a photodiode's simulation (drift-diffusion from r²SCAN and HSE06, with an input set by hand) gives NaCaBiF6 (space group P3, No. 143) (wavelength: 355, thickness: 2000, diameter: 80, bias: 5, gap: HSE06, bands: semilocal, hole mobility: 0.5) (remark: with an input set by hand) a QE at 355 nm of 0.00 % and a bandwidth × quantum efficiency of 0.00 GHz.

a photodiode's simulation (drift-diffusion, with HSE06's gap and AMSET on r²SCAN's bands) predicts that NaGe2N3 (space group Cmc21) (wavelength: 355, thickness: 2000, diameter: 50, bias: 3, gap: HSE06, bands: semilocal) has a QE at 355 nm of 0.00 % and a bandwidth × quantum efficiency of 0.00 GHz.

a photodiode's simulation (drift-diffusion from r²SCAN and HSE06, with an input set by hand) gives barium nitridoborate (space group P2<sub>1</sub>2<sub>1</sub>2<sub>1</sub>) (wavelength: 355, thickness: 2000, diameter: 50, bias: 3, gap: HSE06, bands: semilocal, hole mobility: 3) (remark: with an input set by hand) a QE at 355 nm of 0.00 % and a bandwidth × quantum efficiency of 0.00 GHz.